Calculated properties

compound & symmetry & system & method & remark & result \\
\hline
tetragonal SrCuSF & P4/nmm & -2.4% uniaxial strain along [001] & r2SCAN & - & onset of strong absorption (10 per μm) 3.183 eV; reflectance at 589 nm 18.53 %; refractive index at 589 nm 2.512; extinction coefficient at 589 nm 0.015; refractive index at 193 nm 1.985; extinction coefficient at 193 nm 0.834 \\
La4AsSe3 & R-3m & - & PET-OMat-S (machine-learned potential) & - & bulk modulus 66 GPa \\
orthorhombic C$_{10}$H$_4$F$_2$O$_2$Te & Pnma & - & r²SCANh & - & calculated smallest direct gap 3.653 eV \\
orthorhombic WB$_4$ & Immm & - & LDA & - & density of states within about 0.2 eV of the Fermi level 0.084 states/eV per atom \\
rhombohedral CdAlSbSe & R3m & - & PET-OMat-S (machine-learned potential) & without LO-TO splitting & top optical phonon 329 cm-1 \\
tetragonal ZnInAlTe$_4$ & I$\bar{4}$ & - & PBEsol & - & calculated band gap 1.02 eV \\
triclinic InSbS$_3$Se & P1 & - & r2SCAN & - & hole mass (harmonic mean over directions) 1.046 m_e; shear modulus (Hill average) 8.10 GPa; Young's modulus (Hill average) 20.46 GPa; Poisson's ratio (Hill average) 0.262; longitudinal speed of sound in a polycrystal 2.560 km/s \\
hexagonal Zr$_6$PdSe$_2$ & P$\bar{6}$2m & - & PET-OMat-S (machine-learned potential) & - & energy of formation -0.69 eV/atom \\